At the PET-MAD-S 1.6 (machine-learned potential) level, triclinic Na8Mo2N4S3O (space group P1) shows a volume of 19.1 Å³ per atom.
According to r2SCAN meta-GGA, Zr3TiFe4H4 (space group Fmm2) (remark: doubtful: the cells may be in different spin or electronic states, so their differences needn't come from the stated change) has a bulk modulus of 122 GPa.
At the r2SCAN meta-GGA level, orthorhombic Cu2Fe2Co2Sn3Ge (space group Pmm2) (remark: doubtful) shows a highest zone-centre vibration of the computed cell of 286.2 cm⁻¹ and an energy of mixing from CuFeCoGe2 and CuFeCoSn2 in the Pmma structure of 4.616 meV/atom.
At the r2SCAN meta-GGA level, substitutional K on the Hf site (K_Hf) (13-fold site) in tetragonal Hf3Te2 (space group I4/mmm) (substitution level 1/15) shows a density of states within about 0.4 eV of the Fermi level of 0.470 states/eV per atom.